1. gas-phase reaction SnH3(NHMe) → SnH2 + MeNH2: r2SCAN-D4//PBE0-D3(BJ) (remark: not checked against measurements) reaction enthalpy at 298 K 74.6 kJ/mol
2. F-terminated m-HfO2(-111) (18.3 F nm⁻²), ligand transfer F* + Si(CH3)4 → CH3* + SiF(CH3)3, which hands CH3 to a top Hf atom (originally bonded to 5 F and 3 O), in-plane supercell area: 1.31 nm2: rev-vdW-DF2//r2SCAN+rVV10 (remark: not checked against measurements; other bonds change too; the starting site has a lower form; the surface is metastable, as it has a lower form) energy of reaction from the isolated reactants to the adsorbed products, without desorption 0.59 eV
3. pristine W(110), reaction Mo(NMe2)4 → Mo(NMe2)3* + NMe2* (Mo(NMe2)4 = tetrakis(dimethylamido)molybdenum) at a full inhibitor layer of butanethiol (bound by BuSH → C4H9* + S* + ½ H2; 2.7 per nm²), less one molecule per cell,, 1.48 nm² periodic slab model: optB88-vdW//r2SCAN+rVV10 (remark: not checked against measurements; the inhibitors move aside, over an unknown barrier; the top may be a constrained point on the way into the layer) transition-state energy relative to the separated reactants 0.09 eV, transition-state destabilization by the inhibitor (positive if raised), inhibited minus uninhibited surface at their respective best sites 4.25 eV
4. WO3 (space group P21/c), interstitial B: DD-RSH-CAM nearest-neighbour B–O distance, charge state +3 1.35 Å, nearest-neighbour B–O distance, charge state +2 1.35 Å, nearest-neighbour B–O distance, charge state +1 1.35 Å
5. amorphous ternary oxide containing indium and gallium in a mole ratio of 1 to 2, O atom (bonded to 3 Ga; 1.79 Å from the defect) at an O vacancy holding two H (charge +2; as one H on metal and a hydroxyl; the missing O was bonded to 1 In and 2 Ga; nearest metals Ga at 1.8 Å, In at 2.1 Å, Ga at 2.2 Å, In at 3.3 Å and Ga at 3.6 Å): r2SCAN (remark: not checked against measurements; a learned potential made the glass; the structure isn't a minimum in HSE06; without the cell's charged background, about 0.2 eV higher per unit of positive charge; with the core hole its sign may differ) initial-state O 1s core-level binding energy shift relative to the O average in the defect-free film -0.06 eV, O 1s binding energy shift without final-state effects, relative to the same atom in the absence of the defect 0.09 eV
6. reaction iPr-dad* → CH3CH(CH3)NCHCHNC(CH3)CH3* + H* on Al/Co-terminated CoAl(110), iPr-dad: 1,4-diisopropyl-1,4-diazabutadiene: optB88-vdW//rev-vdW-DF2 (remark: the same calculation in rev-vdW-DF2 missed its lab check) E_TS − E_IS, with the adsorbed reactant as initial state 0.75 eV, E_a,app (from the gas-phase reactant) -2.44 eV
7. *CH3C → *CH2C + *H on C54-TiSi2(111) (Si-terminated): RPBE//rev-vdW-DF2 (remark: not checked against measurements) reaction energy relative to isolated adsorbed species, without coadsorbate interactions 0.30 eV
8. SiI3OC(CH3)(CHC(CH3)(O)) adsorbed on Si-terminated MnP-type RhSi(011) (axes b < a < c): rev-vdW-DF2 (remark: this method missed its lab check on binding energies; a lower, chelated state may have been missed) ΔG of adsorption at 200 °C and a pressure of 10 Pa, harmonic adsorbate model -0.94 eV, ΔG of adsorption at 300 °C and a pressure of 10 Pa, harmonic adsorbate model -0.61 eV, ΔG of adsorption at 400 °C and a pressure of 10 Pa, harmonic adsorbate model -0.29 eV
9. amorphous SiO2 with 4.1 OH/nm², RuO4 adsorbed on a full inhibitor layer of butyl(dimethylamino)dimethylsilane (bound by SiMe2(nBu)(NMe2) + H* → SiC6H15* + C2H7N; 2.1 per nm²), 1.45 nm² periodic slab model: transition-state theory on HSE06-D3(BJ)//r2SCAN+rVV10 (remark: not checked against measurements; one patch of a glass that a learned potential made; the slab has a lower form; with estimated vibrations) molecular desorption activation energy from the local Arrhenius slope at 250 °C 0.52 eV, log10(k_des/s⁻¹) for molecular desorption at 150 °C 9.2, log10(k_des/s⁻¹) for molecular desorption at 250 °C 10.4, log10(k_des/s⁻¹) for molecular desorption at 350 °C 11.2
10. reaction Mo(CH2CHCH2)Cp(CO)2* → MoCp(CO)2* + CH2CHCH2* on Mo(110) precovered with 4.6 H per nm², periodic surface cell of 1.75 square nanometres: RPBE//rev-vdW-DF2 (remark: only an estimate, as no saddle converged; the clean surface's value is doubtful) transition-state destabilisation relative to the clean surface, both energies referenced to the gas (positive = less stable) 0.08 eV
11. amorphous In-Zn oxide (In:Zn = 1:5), O atom (bonded to 2 In and 2 Zn; 3.07 Å from the defect) at an O vacancy holding one H (charge +1; as H on metal; the missing O was bonded to 3 In; nearest metals In at 2.1 Å, In at 2.2 Å, In at 2.9 Å, In at 3.5 Å and Zn at 3.6 Å): LAK on r2SCAN geometries (remark: such values missed their lab check; a learned potential made the glass) ¹⁷O QCC (C_Q) -3.07 MHz
12. non-crystalline In–Ga–Zn oxide with [In]:[Ga]:[Zn] = 5:1:3, O atom (bonded to 2 In and 2 Zn; to 2 In and 3 Zn without the defect; 3.06 Å from the defect) at interstitial H (charge -1; as a hydroxyl; nearest metals Zn at 2.6 Å, In at 2.6 Å, Zn at 3.0 Å, In at 3.0 Å and In at 3.2 Å): r2SCAN (remark: not checked against measurements; a learned potential made the glass; it may ionize in a larger cell; metals trap two of the electrons, and in HSE06 such forms are almost never as stable as charge +1; includes a lasting rearrangement of the glass; without the cell's charged background, about 0.2 eV higher per unit of positive charge; with the core hole its sign may differ) initial-state O 1s core-level binding energy shift relative to the O average in the defect-free film -0.09 eV, O 1s binding energy shift without final-state effects, relative to the same atom in the absence of the defect 0.14 eV
13. HfMo2 (space group Fd-3m): r2SCAN+SOC (remark: not checked against measurements) squared intraband plasma frequency in energy units, ħ²ω_p² 26.1 eV²
14. one He atom on free-standing monolayer 1H-MoS2 with two neighbouring S vacancies in the upper face: transition-state theory on r2SCAN+rVV10 (remark: not checked against measurements; rough, by a factor of ten or more; no tunnelling) log10 of the permeation rate per pore in s⁻¹ from the gas at 1 bar and 25 °C -79.5, log10 of the permeation rate prefactor (s⁻¹ per pore, from the gas phase at 1 bar, 25 °C) 5.4, log10 of the permeation rate per pore in s⁻¹ from the gas at 1 bar and 400 °C -31.5, log10 of the permeation rate prefactor (s⁻¹ per pore, from the gas phase at 1 bar, 400 °C) 6.1
15. bare α-Al2O3(0001), ordered monolayer of the phosphonic acid C12H11O3P (R-PO(OH)2 → RPO3H* + H*, R = biphenyl-4-yl, H* on a surface anion): rev-vdW-DF2 (remark: not checked against measurements; a small difference, which magnifies errors; at one density or more, protons moved, so the layer isn't quite the equation's product; at one density or more, includes a rearrangement of the surface) ΔE_rxn per additional molecule for a coverage change from 2.56 to 3.41 nm⁻² (exothermic if negative) -2.1 eV, ΔE_rxn per additional molecule for a coverage change from 3.41 to 5.11 nm⁻² (exothermic if negative) -3.8 eV
16. the first transition state in the aqueous cleavage of the Si-O bond of Si(OH)3-OSi(OH)3 (a cluster model of SiO2) by F⁻, 6 further explicit waters, etchant at 1 mol/L, associative path; at this point: Si-F forms: B3LYP-D4/C-PCM Si(central)–O(leaving) bond length 1.626 Å, imaginary frequency magnitude 173 cm⁻¹, length of the forming Si–F bond 2.158 Å, attack angle relative to the bond to the leaving group 84 deg